{"compound": "Ga₃BP₄", "space_group": "P4̄m2, #115", "system": "+0.75% (001) biaxial strain", "method": "DFT-HSE06", "computed bandgap energy [eV]": 1.36}